| formula | space group | system | functional | median mean free path Λ of thermal energy carriers [nm] | median velocity of the phonons responsible for heat conduction [km/s] | median phonon scattering time for heat-carrying modes [ps] |
|---|---|---|---|---|---|---|
| defect chalcopyrite HgGa2Te4 | I-4 | at a temperature of 600 K | r2SCAN+rVV10 | 36 | 1.6 | 20 |
| orthorhombic La2YSbO7 | Imma | at a temperature of 300 K | r2SCAN meta-GGA | 20 | 3.2 | 5.3 |
| orthorhombic CaRuO3 | Pnma | at a temperature of 600 K | r2SCAN meta-GGA | 15 | 3.6 | 3.6 |
| rhombohedral Cs3Sc2Cl9 | R-3c | at a temperature of 300 K | r2SCAN+rVV10 | 9.5 | 1.7 | 5.3 |
| monoclinic ordered CaZr0.5Ti0.5O3 | P2_1/c | at a temperature of 300 K | r2SCAN meta-GGA | 16 | 3.7 | 4.0 |
| tetragonal ordered MgTe0.75Se0.25 | P-4m2 | at a temperature of 300 K | r2SCAN+rVV10 | 92 | 2.0 | 44 |
| tetragonal MnFeS2 | P-4m2 | at a temperature of 300 K | r2SCAN+rVV10 | 51 | 2.8 | 20 |
| monoclinic SrFeP2O7 | P2_1/c | at a temperature of 600 K | r2SCAN+U | 9.1 | 2.8 | 3.0 |